With PBEsol, we obtain for Al2CS [R3m] an a-axis lattice constant of 3.403 Å, a unit cell dimension c of 18.90 Å, a crystallographic density Dx of 2.577 g/cc, an average nearest-neighbour interatomic distance of 2.012 Å and a closest atom–atom distance of 1.833 Å.
With PBE, we obtain for a neutral oxygen monovacancy (V_O) (site 3 of 4) in ordered Hf0.5Zr0.5O2 [Pc] (cell size N_atoms = 24) a calculated largest energy gap near the Fermi level of 2.291 eV and a calculated HOMO-LUMO gap of 1.161 eV.
With PBEsol, we obtain for AlMgPt2(001) surface [P2_1] (14.9 Å slab) a work function of 4.1 eV.
With r2SCAN, we obtain for a neutral potassium monovacancy (V_K) (4-fold site) in K3O8Ta [I-42m] (cell size N_atoms = 24) a calculated largest energy gap near the Fermi level of 3.876 eV and a calculated HOMO-LUMO gap of 0.000 eV.
With HSE06, we obtain for Be4CdS3Se2 [R3m] a calculated lowest direct band-gap energy E_dir of 3.119 eV.
With PBEsol0, we obtain for ordered W0.5Mo0.5S0.5Se1.5 [P3m1] (at a (0001) biaxial strain of -2%) a calculated largest energy gap near the Fermi level of 2.046 eV and a calculated HOMO-LUMO gap of 2.046 eV.
With r2SCAN+rVV10, we obtain for a (010) surface slab of MoNbW (thickness ≈ 9 Å, indices referred to the ordered cell) an electronic density of states near the Fermi level (within about 0.2 eV) of 0.794 states/eV per atom.
Calculations on the (100) surface of Co2NiSi6 [Immm] (7.6 Å film) with PBE yield a work function of 5.0 eV.
Calculations on carbon replacing arsenic (C_As) (site 4 of 4) in Al3As4B [P3m1] (1 of 16 replaced) with PBEsol yield a substitutional energy of 1.1 eV.
Calculations on the (0001) surface of akimotoite (MgSiO3) [R-3] (13.7 Å film) with PBE yield an average nearest-neighbour interatomic distance of 1.825 Å, a film thickness measured between the outermost atomic centers of 12.02 Å and a closest atom–atom distance of 1.760 Å.
Calculations on a sheet of As2Se3 with PBE yield a formation energy of -0.1 eV/atom.
With PW91, we obtain for a neutral Ti vacancy in rock-salt TiC [Fm-3m] (32-atom cell, Ti-rich) (remark: doubtful: it includes the strain energy of another functional's geometry) a formation enthalpy of 8.7 eV.
Calculations on nitrogen replacing sulfur (N_S) (next to 3 Hf) in HfS2Se2Sn [P3m1] (1 of 8 replaced) with r2SCAN+rVV10 (remark: doubtful: it includes the strain energy of another functional's geometry) yield a substitutional energy of 1.8 eV.
Calculations on Ti3InO6 [R3] with PBEsol yield a calculated band gap of 0.0 eV.
Calculations on LiSbSe2 [P4/nmm] with MACE-MPA-0+D3(BJ) (machine-learned potential) yield a softest optical mode frequency at q = 0 (negative if unstable) of 12.53 cm^-1.
Calculations on CdO6V2(010) surface [C2/m] (3.6 Å slab) with r2SCAN yield an average nearest-neighbour interatomic distance of 1.744 Å, a film thickness measured between the outermost atomic centers of 2.366 Å and a closest atom–atom distance of 1.661 Å.